First-principles data

PBEsol predicts that La3LuRu4Sn2 (Amm2) has a formation energy of -0.34 eV/atom.